DFT results

compound; space group; theory; unscreened free-electron (Drude) plasma energy [eV]; smallest principal Drude plasma energy ħω_p [eV]; lowest plasmon energy [eV]; solar absorptivity of the opaque material [%]; visible light transmittance of a 10 nm film [%]; width of the photon-energy range with hyperbolic dispersion [eV]
LuCuGa2; Cmcm; r²SCAN; 4.55; 4.15; 14.72; 42; 17; 0.00